Within PBEsol+D3(BJ), Cu4CdAl (space group C2/m) (remark: doubtful: it includes the strain energy of another functional's geometry) is found to have an E_f of -0.05 eV per atom.
SrCu2O3 (space group Pmmn) (-1% uniaxial strain along [001]) was studied in PBEsol+DMFT, where its largest local d moment surviving at long times in the paramagnet equals 0.792 Bohr magnetons and its max. d-shell μ_inst equals 0.919 Bohr magnetons.
double perovskite Ca3WO6 ((100) in-plane biaxial strain of +1.5%, no out-of-plane cell relaxation) was studied in DFT-PBEsol, where its electron effective mass equals 1.09 m₀.
Within DFT (r2SCAN), HfNb3Si2Ge2 (space group Pm) (shear strain of +1.2% between the [001] and [010] directions) is found to have an average DOS within approximately ±0.2 eV of the Fermi level of 0.523 states/eV per atom, a strain energy per atom of 0.903 meV atom⁻¹ and a shearing stress (τ) of 1.482 GPa.
Within DFT (LDA), Pb2ZnO2Cl2 (space group C2/m) (remark: doubtful: it includes the strain energy of another functional's geometry) is found to have an E_f of -1.45 eV per atom.
FePd3Ag (space group Cmcm) was studied in MACE-MPA-0 (machine-learned potential), where its average volume per atom equals 15.3 Å^3/atom.
YZrSbO6 (space group P312) was studied in DFT-PBEsol, where its c33 equals 163.1 GPa, its c44 equals 78.13 GPa, its Poisson's ratio (Voigt–Reuss–Hill average) equals 0.301, its v_L (polycrystal) equals 6.599 km/s, its polycrystalline transverse sound velocity equals 3.520 km/s and its elastic-constant Debye temperature T_D equals 495.0 K.
In2Ga2Al3Sb7 (space group R3m) was studied in DFT (r2SCAN), where its theoretical E_g equals 0.36 eV.
CaAu3Ni2 (space group P6/mmm) (same cell size and shape as BaAu3Ni2) was studied in DFT (LDA), where its net magnetic moment μ equals 0.00 Bohr magnetons per atom.
BaCaZnSe3 (space group P1) (P1 ordering, 61% unlike pairs) was studied in DFT-PBEsol, where its average volume per atom equals 27.4 Å^3/atom.
Within hybrid DFT (HSE06), MnFe4Pt3Pd4 (space group Pmmm) (remark: not the ground state) is found to have a theoretical E_g of 0.00 eV.
Within B1WC, Sc2S2Se (space group R3m) is found to have a theoretical direct band gap of 2.930 eV.
Within hybrid DFT (HSE06), Sr4AuZn3 (space group Pmm2) (-3% biaxial strain parallel to (001)) is found to have a theoretical E_g of 0.00 eV.
HgPb2Sn3Te5Se (space group Cm) was studied in PET-MAD-S 1.6 (machine-learned potential), where its average volume per atom equals 32.1 Å^3/atom.
L12 Mn3Ge (space group Pm-3m) (+1.6% biaxial strain in the (111) plane) was studied in LAK, where its net magnetic moment μ equals 2.54 Bohr magnetons per atom. Experimentally, unstrained Mn3Ge (D0_22, I4/mmm) has a saturation moment per atom of 0.23 μB (298 K, composition Mn3.4Ge).
Within HSE06+D3, NOBrF4 (space group I4cm) (1 GPa) is found to have an electron effective mass of 2.48 m₀.